Calculated properties

O(2×2)/Ru(0001) surface with hcp-site O at 1/4 ML coverage, C atom (bonded to 3 H and C; one of 2 alike) of intact adsorbed iPrOH, 0.99 nm⁻² coverage by r2SCAN on r2SCAN+rVV10 geometries (remark: the hole is probably overscreened in this small cell) => C Bader charge (core-hole state, incl. hole charge) -1.10 e, adsorbate Bader electron gain in the core-hole state (overstates charge transfer) 0.24
bare TiN(100), C atom (bonded to O and 2 C, and to Ti of the surface) of intact adsorbed acetone, coverage 0.86 per nm² by r2SCAN on r2SCAN+rVV10 geometries => ground-state q<sub>Bader</sub>(C) 0.23 e, C Bader charge (core-hole state, incl. hole charge) -0.58 e, adsorbate Bader electron gain in the core-hole state (overstates charge transfer) 0.60
bare Si(100), with buckled dimers (p(2×2)), C atom (in CH3; bonded to 3 H, and to Si of the surface; one of 2 alike) of reacted InMe3 (split into CH3In (on Si) and 2 × CH3 (on Si)), coverage 0.85 per nm² by r2SCAN on r2SCAN+rVV10 geometries (remark: other products may be lower) => ground-state q<sub>Bader</sub>(C) -0.75 e, C Bader charge (core-hole state, incl. hole charge) -1.41 e, adsorbate Bader electron gain in the core-hole state (overstates charge transfer) 0.23, range of initial-state C 1s core-level shifts among like atoms (max − min) 0.16 eV
beta-Si<sub>3</sub>N<sub>4</sub> (0001) (clean surface), C atom (bonded to H and 2 C, and to Si of the surface) of intact adsorbed acetylacetone (enol), 0.67 nm⁻² coverage by r2SCAN on r2SCAN+rVV10 geometries (remark: the surface is metastable, as it has a lower form; at best metastable, as a reacted form is lower) => ground-state q<sub>Bader</sub>(C) -0.51 e, C Bader charge (core-hole state, incl. hole charge) -1.31 e, adsorbate Bader electron gain in the core-hole state (overstates charge transfer) 0.36
Mo(110)-(2×1) with 0.5 ML of O in threefold hollow sites, C atom (bonded to H, 2 C and Hf; one of 10 alike) of intact adsorbed HfCp2Me2, 0.89 nm⁻² coverage by r2SCAN on r2SCAN+rVV10 geometries (remark: at best metastable, as a reacted form is lower; the hole is probably overscreened in this small cell; a charge-transfer final state, so the main line may lie higher) => C Bader charge (core-hole state, incl. hole charge) -1.28 e, adsorbate Bader electron gain in the core-hole state (overstates charge transfer) 0.75
clean NiSi(010) surface (indexed in Pnma with b as the shortest axis), C atom (in CH3; bonded to 3 H, and to Si of the surface; 1.5 Å above the adsorbate-free surface's top heavy atom) of reacted GaMe3 (split into CH3Ga (on Ni and Si) and 2 × CH3 (on Si)), 0.89 nm⁻² coverage by r2SCAN on r2SCAN+rVV10 geometries (remark: the thin slab distorts; the surface is metastable, as it has a lower form; other products may be lower) => ground-state q<sub>Bader</sub>(C) -0.71 e, C Bader charge (core-hole state, incl. hole charge) -1.41 e, adsorbate Bader electron gain in the core-hole state (overstates charge transfer) 0.44
clean RuAl(110) slab, C atom (bonded to 3 H and Pt) of intact adsorbed Pt(MeCp)Me3, 1.00 nm⁻² coverage by r2SCAN on r2SCAN+rVV10 geometries (remark: partly dissociated, with a bond stretched by over 18%; at best metastable, as a reacted form is lower) => ground-state q<sub>Bader</sub>(C) -0.10 e, C Bader charge (core-hole state, incl. hole charge) -1.06 e, adsorbate Bader electron gain in the core-hole state (overstates charge transfer) 0.83
amorphous SiO<sub>2</sub> with a surface fluorine density of 4.1 nm⁻², C atom (bonded to H, N and C; one of 2 alike) of intact adsorbed pyridine, 0.69 nm⁻² coverage by r2SCAN on r2SCAN+rVV10 geometries (remark: one small patch, and a learned potential made the glass; the surface is metastable, as it has a lower form) => ground-state q<sub>Bader</sub>(C) 0.56 e, C Bader charge (core-hole state, incl. hole charge) -0.68 e, adsorbate Bader electron gain in the core-hole state (overstates charge transfer) 0.10, range of initial-state C 1s core-level shifts among like atoms (max − min) 0.09 eV
uncovered (110) face of tungsten, C atom (in C6H15NSi; bonded to 2 H and C, and to 2 W of the surface) of reacted SiH3(NiPr2) (split into C6H16NSi (on W) and H (on W)), 0.88 nm⁻² coverage by r2SCAN on r2SCAN+rVV10 geometries (remark: other products may be lower) => ground-state q<sub>Bader</sub>(C) -0.42 e, C Bader charge (core-hole state, incl. hole charge) -1.16 e, adsorbate Bader electron gain in the core-hole state (overstates charge transfer) 0.64
bare Ir(111), C atom (in C6H14NSi; bonded to 3 H and C; one of 4 alike) of reacted SiH3(NiPr2) (split into C6H14NSi (on Ir) and 3 × H (on Ir)), coverage 0.98 per nm² by r2SCAN on r2SCAN+rVV10 geometries (remark: other products may be lower; the hole is probably overscreened in this small cell; a charge-transfer final state, so the main line may lie higher) => C Bader charge (core-hole state, incl. hole charge) -1.11 e, adsorbate Bader electron gain in the core-hole state (overstates charge transfer) 0.42
clean NiAl(110) slab, C atom (bonded to 3 H and Al, and to Al of the surface) of intact adsorbed AlMe3, 1.08 nm⁻² coverage by r2SCAN on r2SCAN+rVV10 geometries => ground-state q<sub>Bader</sub>(C) -0.92 e, C Bader charge (core-hole state, incl. hole charge) -1.46 e, adsorbate Bader electron gain in the core-hole state (overstates charge transfer) 0.44
uncovered (111) face of rhodium, C atom (bonded to 3 H and N; one of 9 alike) of intact adsorbed Ta(NMe2)5, 1.01 nm⁻² coverage by r2SCAN on r2SCAN+rVV10 geometries (remark: at best metastable, as a reacted form is lower; the hole is probably overscreened in this small cell; a charge-transfer final state, so the main line may lie higher) => C Bader charge (core-hole state, incl. hole charge) -0.75 e, adsorbate Bader electron gain in the core-hole state (overstates charge transfer) 0.74
clean GaN(10-10) slab, C atom (in C5H7O2; bonded to O and 2 C; one of 2 alike) of reacted acetylacetone (enol) (split into C5H7O2 (on Ga) and H (on N)), 1.01 nm⁻² coverage by r2SCAN on r2SCAN+rVV10 geometries (remark: other products may be lower; less sure, as electrons probably drifted into a level that the hole pulls down) => C Bader charge (core-hole state, incl. hole charge) -0.39 e, adsorbate Bader electron gain in the core-hole state (overstates charge transfer) 0.29
clean m-HfO<sub>2</sub>(-111), C atom (bonded to H and 2 C; one of 5 alike) of intact adsorbed aniline, 0.76 nm⁻² coverage by r2SCAN on r2SCAN+rVV10 geometries => ground-state q<sub>Bader</sub>(C) -0.03 e, C Bader charge (core-hole state, incl. hole charge) -1.27 e, adsorbate Bader electron gain in the core-hole state (overstates charge transfer) 0.14, range of initial-state C 1s core-level shifts among like atoms (max − min) 0.13 eV
uncovered (111) face of copper, C atom (in C5H5; bonded to H and 2 C, and to Cu of the surface; one of 4 alike) of the adsorbed product of the step RuCp2 → Ru(C5H5)* + C5H5*, 1.14 nm⁻² coverage by r2SCAN on r2SCAN+rVV10 geometries (remark: the product may have lower forms) => ground-state q<sub>Bader</sub>(C) -0.16 e, C Bader charge (core-hole state, incl. hole charge) -1.27 e, adsorbate Bader electron gain in the core-hole state (overstates charge transfer) 0.73, range of initial-state C 1s core-level shifts among like atoms (max − min) 0.19 eV
gaseous triisopropoxooxovanadium (VO(OiPr)3), C atom (bonded to H, O and 2 C; one of 3 alike), isolated gas-phase molecule by r2SCAN on r2SCAN+rVV10 geometries => ground-state q<sub>Bader</sub>(C) 0.55 e, C Bader charge (core-hole state, incl. hole charge) -0.55 e
bare h-La<sub>2</sub>O<sub>3</sub>(0001), C atom (in C2H6N; bonded to 3 H and N, and to La of the surface; C-N 1.47 Å, C-surface La 3.06 Å) of the adsorbed product of the step Hf(NMe2)4 → Hf(NMe2)3* + NMe2*, 0.83 nm⁻² coverage by r2SCAN on r2SCAN+rVV10 geometries (remark: the product may have lower forms; a little less sure, as it converged slowly) => C Bader charge (core-hole state, incl. hole charge) -0.79 e, adsorbate Bader electron gain in the core-hole state (overstates charge transfer) 0.14
clean α-Al<sub>2</sub>O<sub>3</sub>(0001) surface, C atom (bonded to 3 H and C; C-C 1.48 Å) of intact adsorbed acetylacetone (enol), 0.73 nm⁻² coverage by r2SCAN on r2SCAN+rVV10 geometries (remark: at best metastable, as a reacted form is lower) => ground-state q<sub>Bader</sub>(C) 0.03 e, C Bader charge (core-hole state, incl. hole charge) -1.16 e, adsorbate Bader electron gain in the core-hole state (overstates charge transfer) 0.12
bare GaAs(110), C atom (bonded to 2 H, C and S) of intact adsorbed EtSH, coverage 0.74 per nm² by r2SCAN on r2SCAN+rVV10 geometries (remark: less sure, as electrons probably drifted into a level that the hole pulls down) => C Bader charge (core-hole state, incl. hole charge) -1.08 e, adsorbate Bader electron gain in the core-hole state (overstates charge transfer) 0.29
bare amorphous InGaZnO<sub>4</sub> substrate, C atom (bonded to 3 H and Si; one of 2 alike) of intact adsorbed SiMe2(NMe2)2, 0.86 nm⁻² coverage by r2SCAN on r2SCAN+rVV10 geometries (remark: one small patch, and a learned potential made the glass) => ground-state q<sub>Bader</sub>(C) -0.77 e, C Bader charge (core-hole state, incl. hole charge) -1.46 e, adsorbate Bader electron gain in the core-hole state (overstates charge transfer) 0.13, range of initial-state C 1s core-level shifts among like atoms (max − min) 0.16 eV
bare Ta(110), C atom (in C8H10O2Ru; bonded to 3 H and C; one of 2 alike) of the adsorbed product of the step Ru(dmbd)(CO)3 → Ru(dmbd)(CO)2* + CO* (dmbd = 2,3-dimethylbutadiene), coverage 0.81 per nm² by r2SCAN on r2SCAN+rVV10 geometries (remark: the product may have lower forms; a charge-transfer final state, so the main line may lie higher) => C Bader charge (core-hole state, incl. hole charge) -1.14 e, adsorbate Bader electron gain in the core-hole state (overstates charge transfer) 0.69
4H-silicon carbide, complex formed by an interstitial N atom and an interstitial N atom, 4H host, defect of charge 0 at the C site having 4 Si atoms 1.89 Å away by r2SCAN => Bader charge of one C atom 3.4 Å from the defect center -2.74 e, Bader charge of one C atom 3.5 Å from the defect center -2.75 e, Bader charge of one C atom 4.9 Å from the defect center -2.76 e
uncovered (111) face of aluminum, C atom (bonded to 3 H and N; one of 2 alike) of intact adsorbed SiMe3(NMe2), 0.91 nm⁻² coverage by r2SCAN on r2SCAN+rVV10 geometries (remark: the hole is probably overscreened in this small cell) => C Bader charge (core-hole state, incl. hole charge) -0.84 e, adsorbate Bader electron gain in the core-hole state (overstates charge transfer) 0.38
bare cubic TaN(100), distorted, C atom (bonded to H and 2 C, and to Ta of the surface; C-C 1.37 to 1.49 Å, C-surface Ta 2.78 Å; one of 2 alike) of intact adsorbed pyridine, coverage 0.65 per nm² by r2SCAN on r2SCAN+rVV10 geometries (remark: the thin slab distorts; the surface is metastable, as it has a lower form) => ground-state q<sub>Bader</sub>(C) -0.07 e, C Bader charge (core-hole state, incl. hole charge) -1.25 e, adsorbate Bader electron gain in the core-hole state (overstates charge transfer) 0.75, range of initial-state C 1s core-level shifts among like atoms (max − min) 0.06 eV
gaseous trimethylantimony (SbMe3), C atom (bonded to 3 H and Sb; one of 3 alike), isolated gas-phase molecule by r2SCAN on r2SCAN+rVV10 geometries => ground-state q<sub>Bader</sub>(C) -0.38 e, C Bader charge (core-hole state, incl. hole charge) -1.22 e
uncovered (0001) face of cobalt, C atom (in C4H9S; bonded to 3 H and C) of reacted BuSH (split into C4H9S (on Co) and H (on Co)), 1.19 nm⁻² coverage by r2SCAN on r2SCAN+rVV10 geometries (remark: other products may be lower) => ground-state q<sub>Bader</sub>(C) -0.01 e
gaseous tricarbonyl(1,3-cyclohexadiene)ruthenium (Ru(chd)(CO)3), C atom (bonded to O and Ru; one of 3 alike), isolated gas-phase molecule by r2SCAN on r2SCAN+rVV10 geometries => ground-state q<sub>Bader</sub>(C) 0.98 e, C Bader charge (core-hole state, incl. hole charge) 0.43 e
bare CoSi2(111), ending in a Si-Co-Si trilayer, C atom (bonded to O and 2 C, and to Co of the surface) of intact adsorbed hexafluoroacetylacetone (enol), coverage 0.91 per nm² by r2SCAN on r2SCAN+rVV10 geometries => ground-state q<sub>Bader</sub>(C) 0.39 e, C Bader charge (core-hole state, incl. hole charge) -0.59 e, adsorbate Bader electron gain in the core-hole state (overstates charge transfer) 0.79